Simulation summary

1. ZnAlAsTe (No. 31): r²SCAN magnetization M 0.00 μB/atom
2. MgV3O7 (Cm): r²SCAN+U E_f -2.51 eV atom⁻¹
3. Fe8Sn (10-11) (No. 148): r²SCAN vacuum work function 4.34 eV
4. Li4CuAgSb2 (No. 115): r²SCAN elastic shear modulus 31 GPa, Young's modulus of elasticity 78 GPa
5. Nb4CAs3 (11-22) (No. 194): r²SCAN specific surface energy 2.19 J/m^2
6. γ-Fe2SiO4: r²SCAN+U lowest optic-mode frequency ω_opt,min 144 1/cm
7. Al3AsS3 (No. 8): r²SCAN E_f -1.04 eV atom⁻¹
8. Ti2TeO6 (001) (No. 5): r²SCAN+rVV10 specific surface energy 0.75 J/m^2
9. LiGaGeO4 (No. 91): HSE assured DOS mass md* for electrons from HSE06 0.34 m_e, HSE06 minimum same-k energy spacing from the lowest conduction band to the next near the conduction band minimum (up to 5 eV) 2.18 eV
10. CuAu3H (No. 129): r²SCAN cell volume per atom 13.6 Å³ per atom
11. zircon-type TaBO4, temperature: 300: HSE lattice thermal conductivity along the c axis at 300 K (BTE, HSE06) 55.82 W m-1 K-1
12. HfI2 (No. 194): r²SCAN+D4 mass density 7.84 g/cm3, formation energy with respect to competing phases 108 meV per atom
13. SiC7 (P-43m), temperature: 300, grain: 20, mass of: Si, mass: 12.0: Boltzmann equation in r²SCAN, with Si's mass set to 12 orientation-averaged phonon thermal conductivity at 300 K from the Boltzmann transport equation using r²SCAN and a modified mass for one element 315.17 W m-1 K-1, maximum directional κL at 300 K from the r2SCAN phonon Boltzmann transport equation with one element's mass modified 315.17 W m-1 K-1, lattice thermal conductivity along the least conductive direction at 300 K (BTE, r2SCAN, one element's atomic mass modified) 315.17 W m-1 K-1, ratio of κph along the most conductive direction to that along the least conductive at 300 K with one element assigned a different mass (Boltzmann transport, r²SCAN meta-GGA) 1.00, mean phonon thermal conductivity of the isotopically pure crystal at 300 K from the Boltzmann transport equation in r2SCAN, with the mass of one element altered 332.88 W m-1 K-1, mean relative phonon linewidth at 300 K (BTE, r2SCAN, one element's mass changed) 0.10 %
14. Fe4Ta2O9 (P-3c1), temperature: 300, grain: 50: Boltzmann equation in PET-OMat, on a structure that the potential relaxed and DFT didn't mean phonon thermal conductivity κph at 300 K and 50 nm grain size from the Boltzmann transport equation with a machine-learned interatomic potential 2.47 W m-1 K-1
15. Li5Al3B2Te10 (I-42d): B3LYP E_f -0.71 eV atom⁻¹
16. GeO2 (No. 15): B3LYP E_f -1.68 eV atom⁻¹; vs lab value: GeO2 (phase not stated): formation enthalpy -128.6 kcal/mol (298 K)